DFT results

Compound, Case, Functional, Remark, Result
low-density amorphous InGaZnO4 (4.75 g/cm³), "In atom (bonded to 5 O; 3.46 Å from the defect) at an O vacancy holding one H (charge +1; as H on metal; the missing O was bonded to 2 In and 1 Ga; nearest metals Ga at 1.8 Å, In at 2.3 Å, In at 2.7 Å, Zn at 3.2 Å and In at 3.5 Å)", HSE06 on r²SCAN geometries, "such values missed their lab check, which had only other elements; a learned potential made the glass", ¹¹⁵In C_Q -135 MHz
In2O3 (amorphous), "In atom (bonded to 5 O at 2.07 to 2.38 Å), defect-free, quenched sample 4", LAK on r²SCAN geometries, "such values missed their lab check, which had only other elements; a learned potential made the glass", ¹¹⁵In C_Q 266 MHz
"amorphous mixed oxide of indium, gallium and zinc in the atomic proportions 1:2:1", "In atom (bonded to 6 O at 2.11 to 2.29 Å), defect-free, quenched sample 2", r²SCAN with semicore states, "such values missed their lab check, which had only other elements; a learned potential made the glass", ¹¹⁵In C_Q 217 MHz
"amorphous mixed oxide of indium, gallium and zinc in the atomic proportions 2:1:2", "In atom (neighbours O at 2.03, 2.04, 2.07 and 2.08 Å; nearest metal Ga at 3.01 Å; 2.4 Å from the defect) at an O vacancy (charge +2; the missing O was bonded to 2 In and 1 Zn; nearest metals In at 2.3 Å, In at 2.4 Å, Zn at 2.8 Å, In at 2.8 Å and In at 3.1 Å)", DFT (r2SCAN), "such values missed their lab check, which had only other elements; a learned potential made the glass", ¹¹⁵In C_Q -231 MHz; quadrupolar asymmetry parameter η_Q 0.50
amorphous indium-zinc oxide (2:1 In:Zn), "In atom (bonded to 7 O; to 6 O without the defect; 2.74 Å from the defect) at interstitial H (charge -1; as a hydroxyl; nearest metals In at 2.5 Å, Zn at 2.6 Å, In at 2.7 Å, In at 2.9 Å and In at 2.9 Å)", HSE06 on r²SCAN geometries, "such values missed their lab check, which had only other elements; a learned potential made the glass; it may ionize in a larger cell; metals trap two of the electrons, and in HSE06 such forms are almost never as stable as charge +1; includes a lasting rearrangement of the glass; the sign means little, as η is near 1", ¹¹⁵In C_Q -123 MHz
amorphous indium-gallium oxide (1:1 In:Ga), "In atom (bonded to 4 O; 3.57 Å from the defect) at an O vacancy (charge 0; the missing O was bonded to 3 In; nearest metals In at 1.8 Å, In at 2.0 Å, In at 2.0 Å, Ga at 3.2 Å and In at 3.6 Å)", LAK on r²SCAN geometries, "such values missed their lab check, which had only other elements; a learned potential made the glass; the sign means little, as η is near 1", ¹¹⁵In C_Q 282 MHz
amorphous In-Ga-Zn oxide (In:Ga:Zn = 4:2:3), "In atom (bonded to 5 O at 2.04 to 2.20 Å), defect-free, quenched sample 1", HSE06 on r²SCAN geometries, "such values missed their lab check, which had only other elements; a learned potential made the glass", ¹¹⁵In C_Q -137 MHz
"amorphous mixed oxide of indium, gallium and zinc in the atomic proportions 4:1:1", "In atom (neighbours O at 2.06, 2.10, 2.12, 2.21 and 2.21 Å; nearest metal Ga at 3.12 Å; 2.29 Å from the defect) at an O vacancy (charge +2; the missing O was bonded to 2 In and 2 Ga; nearest metals Ga at 2.2 Å, In at 2.3 Å, In at 2.5 Å, Ga at 2.8 Å and Zn at 3.3 Å)", LAK on r²SCAN geometries, "such values missed their lab check, which had only other elements; a learned potential made the glass; includes a lasting rearrangement of the glass", ¹¹⁵In C_Q -215 MHz; quadrupolar asymmetry parameter η_Q 0.85
"amorphous mixed oxide of indium, gallium and zinc in the atomic proportions 5:1:3", "In atom (bonded to 5 O; to 6 O without the defect; 2.24 Å from the defect) at an O vacancy (charge 0; the missing O was bonded to 3 In and 1 Zn; nearest metals Zn at 1.6 Å, In at 2.0 Å, In at 2.2 Å, In at 2.4 Å and In at 3.6 Å)", LAK on r²SCAN geometries, "such values missed their lab check, which had only other elements; a learned potential made the glass; it may ionize in a larger cell", ¹¹⁵In C_Q -211 MHz
"amorphous mixed oxide of indium, gallium and zinc in the atomic proportions 3:1:1", "In atom (bonded to 5 O; 3.84 Å from the defect) at an O vacancy holding one H (charge +1; as H on metal; the missing O was bonded to 2 In and 2 Zn; nearest metals Zn at 2.0 Å, In at 2.1 Å, In at 2.4 Å, Zn at 2.6 Å and Zn at 3.1 Å)", DFT (r2SCAN), "such values missed their lab check, which had only other elements; a learned potential made the glass", ¹¹⁵In C_Q 259 MHz; quadrupolar asymmetry parameter η_Q 0.68
amorphous In-Ga oxide (In:Ga = 3:1), "In atom (with a share of the trapped electrons; neighbours O at 2.14, 2.17, 2.19 and 2.22 Å; nearest metal In at 2.71 Å; 3.7 Å from the defect) at an O vacancy holding one H (charge -1; as H on metal; the missing O was bonded to 2 In and 2 Ga; nearest metals Ga at 2.0 Å, In at 2.2 Å, In at 2.4 Å, Ga at 2.5 Å and Ga at 3.3 Å)", LAK on r²SCAN geometries, "such values missed their lab check, which had only other elements; a learned potential made the glass; it may ionize in a larger cell; metals trap two of the electrons, and in HSE06 such forms are almost never as stable as charge +1; includes a lasting rearrangement of the glass; the sign means little, as η is near 1", ¹¹⁵In C_Q -234 MHz; quadrupolar asymmetry parameter η_Q 0.96
"amorphous mixed oxide of indium, gallium and zinc in the atomic proportions 3:1:2", "In atom (bonded to 6 O; to 5 O without the defect; 3.91 Å from the defect) at interstitial H (charge -1; as H on metal; nearest metals Ga at 1.6 Å, In at 2.2 Å, Zn at 3.2 Å, Zn at 3.3 Å and Zn at 3.3 Å)", HSE06 on r²SCAN geometries, "such values missed their lab check, which had only other elements; a learned potential made the glass; usually not the lowest form at this charge", ¹¹⁵In C_Q -199 MHz
"amorphous mixed oxide of indium, gallium and zinc in the atomic proportions 2:1:1", "In atom (bonded to 5 O and 1 H; to 6 O without the defect; 1.91 Å from the defect) at interstitial H (charge -1; as H on metal; nearest metals Zn at 1.7 Å, In at 1.9 Å, In at 2.6 Å, Zn at 2.7 Å and In at 3.0 Å)", LAK on r²SCAN geometries, "such values missed their lab check, which had only other elements; a learned potential made the glass; usually not the lowest form at this charge", ¹¹⁵In C_Q -170 MHz
"amorphous mixed oxide of indium, gallium and zinc in the atomic proportions 10:1:1", "In atom (bonded to 5 O; 3.78 Å from the defect) at an O vacancy (charge 0; the missing O was bonded to 3 In; nearest metals In at 1.9 Å, In at 2.0 Å, In at 2.3 Å, In at 3.5 Å and In at 3.8 Å)", DFT (r2SCAN), "such values missed their lab check, which had only other elements; a learned potential made the glass; it may ionize in a larger cell", ¹¹⁵In C_Q 225 MHz; quadrupolar asymmetry parameter η_Q 0.64
"amorphous mixed oxide of indium, gallium and zinc in the atomic proportions 2:2:1", "In atom (bonded to 5 O at 2.11 to 2.30 Å), defect-free, quenched sample 8", DFT (r2SCAN), "such values missed their lab check, which had only other elements; a learned potential made the glass", ¹¹⁵In C_Q 263 MHz; quadrupolar asymmetry parameter η_Q 0.78
"amorphous mixed oxide of indium, gallium and zinc in the atomic proportions 1:3:6", "In atom (bonded to 5 O at 2.05 to 2.19 Å), defect-free, quenched sample 3", r²SCAN with semicore states, "such values missed their lab check, which had only other elements; a learned potential made the glass", ¹¹⁵In C_Q 146 MHz
amorphous In-Ga-Zn oxide (In:Ga:Zn = 1:1:4), "In atom (bonded to 5 O at 2.02 to 2.26 Å), defect-free, quenched sample 2", LAK on r²SCAN geometries, "such values missed their lab check, which had only other elements; a learned potential made the glass", ¹¹⁵In C_Q -162 MHz
amorphous indium-zinc oxide (5:1 In:Zn), "In atom (bonded to 5 O; to 4 O without the defect; 3.42 Å from the defect) at an O vacancy (charge +2; the missing O was bonded to 4 In; nearest metals In at 2.1 Å, In at 2.2 Å, In at 2.3 Å, In at 2.3 Å and In at 3.4 Å)", DFT (r2SCAN), "such values missed their lab check, which had only other elements; a learned potential made the glass; includes a lasting rearrangement of the glass; the sign means little, as η is near 1", ¹¹⁵In C_Q 281 MHz; quadrupolar asymmetry parameter η_Q 1
amorphous indium-zinc oxide (1:3 In:Zn), "In atom (bonded to 5 O and 1 H; to 6 O without the defect; 1.80 Å from the defect) at an O vacancy holding two H (charge 0; as two H on metals; the missing O was bonded to 3 In and 1 Zn; nearest metals In at 2.1 Å, Zn at 2.1 Å, In at 2.2 Å, In at 2.6 Å and Zn at 2.9 Å)", HSE06 on r²SCAN geometries, "such values missed their lab check, which had only other elements; a learned potential made the glass", ¹¹⁵In C_Q -322 MHz